Simulation summary

When the band of the Si-H stretch of SiH bonded to three Si (one mode per cell) at the reacting site before the step Si-H* + AlMe3 → Si-AlMe2* + CH4 on Si(100)-(2×1):H with one H bonded to each Si of every dimer (simulation cell of 1.2 nm²) is calculated with r2SCAN+rVV10, the d_avg of the bonds involved in the stretching mode is 1.493 angstrom and the Cartesian IFC between the bonded atoms in the bond direction is 16.1 eV/Å².
We ran DFT-PBEsol on the band of the symmetric Si-Cl stretch of Cl bonded to Si (mixed with the torsion of OH bonded to Si; skeletal bend at Si bonded to two Cl and two O; one mode per cell) at the reacting site after the step O-H* + O-SiCl3* → (O)2SiCl2* + HCl (earlier: SiCl4 binds at O-H and loses Cl as HCl) on amorphous SiO2 with 4.1 OH/nm² (simulation cell of 1.5 nm²) (remark: one small patch, and a learned potential made the glass; the product may have lower forms) and found that its d_avg of the bonds involved in the stretching mode is 2.022 angstrom.
We ran r2SCAN+rVV10 on the band of the Si-N stretch of NH2 bonded to Si (mixed with the motion of the slab's own bonds; 3 modes per cell) on β-Si3N4(10-10) with surface densities of 4.5 nm⁻² for NH2 and 4.5 nm⁻² for NH (simulation cell of 1.3 nm²) and found that its d_avg of the bonds involved in the stretching mode is 1.729 angstrom, its Cartesian IFC between the bonded atoms in the bond direction is 19.8 eV/Å² and its participation of the named motion in the band is 52 %.
When the band of the antisymmetric Al-O stretch of OH bonded to two Al (mixed with the skeletal bend at Al bonded to six O; bend of OH bonded to two Al; one mode per cell) at the reacting site after the step O-H* + O-HfCl3* → (O)2HfCl2* + HCl (earlier: HfCl4 binds at O-H and loses Cl as HCl) on hydroxylated α-Al2O3(0001), with 15.3 bridging OH per nm² (1.4 nm² cell) is calculated with DFT-PBEsol (remark: the product may have lower forms), the d_avg of the bonds involved in the stretching mode is 1.842 angstrom.
When the band of the O-H stretch of hydrogen-bonded OH2 bonded to Al (the 5th highest in wavenumber of 6 such; one mode per cell) on AlN(0001), with OH on three in four of the top Al atoms and H2O on the rest (1.0 nm² cell) is calculated with DFT-PBEsol (remark: the slab has an unscreened polarization field), the d_avg of the bonds involved in the stretching mode is 1.059 angstrom.
We ran r2SCAN+rVV10 on the band of the O-H stretch of hydrogen-bonded OH bonded to two Hf (the higher in wavenumber of 2 such; one mode per cell) at the reacting site after the step O-H* + MoO2Cl2 → O-MoO2Cl* + HCl on hydroxylated m-HfO2(-111) with 2.3 terminal and 2.3 bridging OH groups per nm² (simulation cell of 1.3 nm²) (remark: the product may have lower forms) and found that its d_avg of the bonds involved in the stretching mode is 0.969 angstrom, its Cartesian IFC between the bonded atoms in the bond direction is 46.0 eV/Å² and its length of the H···O hydrogen bond is 2.10 angstrom.
When the band of the antisymmetric Mo-O stretch of O bonded to three Mo (the higher in wavenumber of 2 such; 8 modes per cell) on Mo(110), with half a layer of O in threefold hollows (2×1) (1.1 nm² cell) is calculated with r2SCAN+rVV10, the d_avg of the bonds involved in the stretching mode is 2.048 angstrom and the Cartesian IFC between the bonded atoms in the bond direction is 8.7 eV/Å².
We ran r2SCAN+rVV10 on the band of the O-H stretch of OH bonded to Hf and Zr (one mode per cell) at the reacting site after the step O-H* + HfCl4 → O-HfCl3* + HCl on hydroxylated m-ZrO2(-111) surface at a bridging OH coverage of 4.5 nm⁻² (simulation cell of 1.3 nm²) (remark: the product may have lower forms) and found that its d_avg of the bonds involved in the stretching mode is 0.962 angstrom and its Cartesian IFC between the bonded atoms in the bond direction is 49.0 eV/Å².
When the band of the Si-H stretch of SiH bonded to three C (one mode per cell) at the reacting site before the step SiH2(g) + H* → SiH3* (at a surface Si atom at a step's edge; with very narrow terraces) on H/4H-SiC(000-1) with bilayer steps (simulation cell of 2.6 nm²) is calculated with r2SCAN+rVV10, the d_avg of the bonds involved in the stretching mode is 1.496 angstrom and the Cartesian IFC between the bonded atoms in the bond direction is 14.9 eV/Å².
We ran DFT-PBEsol on the band of the antisymmetric Ga-F stretch of F bonded to two Ga (mixed with the skeletal bend at Ga bonded to two F and three O; 4 modes per cell) on fluorinated β-Ga2O3(010), with 2.9 terminal F and 8.7 bridging F per nm² (simulation cell of 1.4 nm²) and found that its d_avg of the bonds involved in the stretching mode is 1.854 angstrom.
When the band of the O-H stretch of OH bonded to two In (one mode per cell) at the reacting site before the step O-H* + MoO2Cl2 → O-MoO2Cl* + HCl on hydroxylated bixbyite-type In2O3(111) (3.4 bridging OH nm⁻²) (simulation cell of 1.8 nm²) is calculated with rev-vdW-DF2, the d_avg of the bonds involved in the stretching mode is 0.973 angstrom.
When the band of the C-H stretch of CH bonded to two C and Cu (one mode per cell) at the reacting site after the step aniline → NHPh* + H* (aniline dissociates at a bond to H) on pristine Cu(111) slab (simulation cell of 0.9 nm²) is calculated with DFT-PBEsol (remark: the product may have lower forms), the d_avg of the bonds involved in the stretching mode is 1.101 angstrom.
When the band of the N-H stretch of NH bonded to C and Ru (one mode per cell) at the reacting site after the step aniline → NHPh* + H* (aniline dissociates at a bond to H) on pristine Ru(0001) slab (simulation cell of 1.0 nm²) is calculated with rev-vdW-DF2 (remark: the product may have lower forms), the d_avg of the bonds involved in the stretching mode is 1.031 angstrom.